PtAsTe [Pmn2<sub>1</sub>] / vdW-DF-cx / volume 22.5 Å3/atom
cobalt silicide (CoSi) [Immm], on the lattice of RuSi / HSE06 (remark: doubtful: differences from other cells or methods may come from unequal k-meshes, smearings or other settings) / lowest zone-center optical phonon frequency (negative if imaginary) -712.2 cm⁻¹
NaCoF6 [R-3] / r²SCAN / lowest zone-center optical phonon frequency (negative if imaginary) 48.11 cm⁻¹
TaW3Mo4 [Pmmm], +1.5% biaxial strain in the (100) plane / r²SCAN / lowest zone-center optical phonon frequency (negative if imaginary) 97.46 cm⁻¹
manganese chromium sulfide (MnCr<sub>2</sub>S<sub>4</sub>) [P-1] / PBEsol / K<sub>0</sub> 56 GPa
InGa3P2Sb2 [C2] / PET-OMat-S (machine-learned potential) / v<sub>L</sub> (polycrystal) 4.452 km s⁻¹ / transverse sound velocity v<sub>t</sub> of the polycrystalline aggregate 2.588 km s⁻¹ / θ<sub>D</sub> from the mean sound velocity 287.2 K
Sc-Zr-In compound Sc<sub>2</sub>ZrIn [P4/mmm], -1% biaxial strain in the (001) plane / HSE06 / D(E) averaged from about 0.2 eV below to about 0.2 eV above E<sub>F</sub> 0.666 states/eV per atom / mean Fermi velocity ⟨v<sub>F</sub>⟩ 3.904 10⁵ m/s / strain energy per atom 0.727 meV/atom / average in-plane stress (tensile positive) -0.729 GPa
lanthanum bismuth aluminum oxide (LaBiAl<sub>2</sub>O<sub>6</sub>) [R3] / SevenNet-l3i5 (machine-learned potential) / formation energy -2.69 eV per atom